DFT results

Task: estimate the DFT-PBEsol result for hexagonal Hf4CuZnN2 (P-6m2, hexagonal).
Answer: calculated band gap E_g 0.00 eV

Task: estimate the DFT-PBEsol result for triclinic ordered Al0.5In0.5GaS2Se (P1, triclinic) (remark: doubtful: it relaxed to a cell whose proportions differ from the given one's by over 8%).
Answer: average high-frequency dielectric constant 6.723 and mean long-wavelength refractive index 2.593

Task: estimate the SCAN+rVV10 result for monoclinic In2ZnHfN4 (Pm, monoclinic).
Answer: CBM effective mass 0.19 m₀

Task: estimate the DFT-r2SCAN result for rhombohedral Nb3Mo3AgAl (R3, rhombohedral) (remark: doubtful).
Answer: electrical resistivity at 300 K 162.1 uOhm cm

Q: What does RPA@r2SCAN give for A15 V3Si (Pm-3n) (remark: doubtful: it includes the strain energy of another functional's geometry)?
A: The E_f is -0.42 eV per atom.
Measurements on V3Si (Pm-3n) find a formation enthalpy of -36 kcal/mol (298 K).

Task: estimate the DFT-r2SCAN result for tetragonal Ag2CdGeTe4 (I-4, tetragonal) (remark: without LO-TO splitting).
Answer: highest-frequency Γ mode without LO–TO splitting 211 cm^-1

Task: estimate the r2SCAN+rVV10 result for orthorhombic ordered W0.75Mo0.25SeTe (Pmm2, orthorhombic) (remark: without LO-TO splitting).
Answer: highest-frequency Γ mode without LO–TO splitting 315 cm^-1

Task: estimate the MACE-MPA-0 (machine-learned potential) result for tetragonal Nb5Fe (P4/mmm, tetragonal) (biaxial ε_∥ = +1.6%, (001) plane).
Answer: cell volume per atom 17.3 Å³ per atom